{"compound": "BiOF", "space_group": "Pbcm", "method": "HSE06", "theoretical band gap [eV]": 4.36, "experimental value": "BiOF (P4/nmm): band gap 3.6 eV (direct)"}
{"compound": "LuSBr", "space_group": "R-3m", "method": "r2SCANh", "theoretical band gap [eV]": 3.85}